## rhombohedral molybdenum tantalum silicide (MoTaSi2) (space group R-3m)
PET-MAD-S 1.6 (machine-learned potential) results
bulk modulus: 160 GPa

## cubic AsBiN2Sr6 (space group Fm-3m)
DFT-PBE results
bulk modulus: 45 GPa

## zinc-blende AlN
DFT-r2SCAN results
bulk modulus: 211 GPa
observed: AlN (P63mc): bulk modulus 205 GPa

## rhombohedral ordered In1.5Al0.5O3 (space group R3)
MACE-MPA-0 (machine-learned potential) results
bulk modulus: 165 GPa